PBEsol predicts that Bi2SeO6 in Ccce (remark: without LO-TO splitting) has a highest zone-center phonon frequency of 825 cm-1.
SevenNet-0 (machine-learned potential) gives Ba2RhNi2 in R-3m (remark: without LO-TO splitting) a highest zone-center phonon frequency of 236 cm-1.
MACE-MPA-0 (machine-learned potential) gives Ta3WC3 in R3m (remark: without LO-TO splitting) a highest zone-center phonon frequency of 616 cm-1.
PET-OMat-S+D3(BJ) (machine-learned potential) predicts that PtTeSe4 in P-1 (remark: without LO-TO splitting) has a highest zone-center phonon frequency of 213 cm-1.
MACE-MPA-0 (machine-learned potential) predicts that VNi8 in I4/mmm (remark: without LO-TO splitting) has a highest zone-center phonon frequency of 259 cm-1.
PBEsol gives RhZnSb in F-43m (remark: without LO-TO splitting) a highest zone-center phonon frequency of 193 cm-1.
PET-OMAD-S (machine-learned potential) predicts that ScPt2Zn in P63/mmc (remark: without LO-TO splitting) has a highest zone-center phonon frequency of 220 cm-1.
PBEsol gives HgZnSeTe in P3m1 (remark: without LO-TO splitting) a highest zone-center phonon frequency of 190 cm-1.
EAM (force field) gives Pt2NiCuAl6 in P3m1 (remark: without LO-TO splitting) a highest zone-center phonon frequency of 344 cm-1.
MACE-MPA-0 (machine-learned potential) predicts that Cs2NaMnH6 in P-3m1 (remark: without LO-TO splitting) has a highest zone-center phonon frequency of 1438 cm-1.
PBEsol predicts that ScNbGe in I4/mmm (remark: without LO-TO splitting) has a highest zone-center phonon frequency of 255 cm-1.
MACE-MPA-0 (machine-learned potential) predicts that K6O2Se in P-31m (remark: without LO-TO splitting) has a highest zone-center phonon frequency of 262 cm-1.
PET-OMat-S (machine-learned potential) gives Fe5CoPt4 in Pmmm (remark: without LO-TO splitting) a highest zone-center phonon frequency of 260 cm-1.
PBEsol predicts that Ta3TiC2Sn2 in P3m1 (remark: without LO-TO splitting) has a highest zone-center phonon frequency of 679 cm-1.
PBEsol predicts that Cs2ZnSnTe4 in I-42m (remark: without LO-TO splitting) has a highest zone-center phonon frequency of 196 cm-1.
MACE-MPA-0 (machine-learned potential) predicts that ZrSnS4 in Imma (remark: without LO-TO splitting) has a highest zone-center phonon frequency of 314 cm-1.
PBEsol gives Ba2AuO4 in I4/mmm (remark: without LO-TO splitting) a highest zone-center phonon frequency of 557 cm-1.
rVV10 gives Li2ThBr6 in P-31m (remark: without LO-TO splitting) a highest zone-center phonon frequency of 237 cm-1.
Stillinger-Weber (force field) gives CdHg2ZnS4 in I-42m (remark: without LO-TO splitting) a highest zone-center phonon frequency of 418 cm-1.
PBEsol gives Pb4SnS5 in C2/m (remark: without LO-TO splitting) a highest zone-center phonon frequency of 220 cm-1.
SevenNet-l3i5 (machine-learned potential) gives Sc5BiTe4 in Immm (remark: without LO-TO splitting) a highest zone-center phonon frequency of 185 cm-1.
MACE-MPA-0 (machine-learned potential) predicts that KCdSbCl6 in P312 (remark: without LO-TO splitting) has a highest zone-center phonon frequency of 242 cm-1.
PBEsol gives CaFeNiAs2 in I-4m2 (remark: not the ground state; without LO-TO splitting) a highest zone-center phonon frequency of 284 cm-1.
PET-OMAD-S (machine-learned potential) gives Ag4Zn2Ga5 in C2/m (remark: without LO-TO splitting) a highest zone-center phonon frequency of 186 cm-1.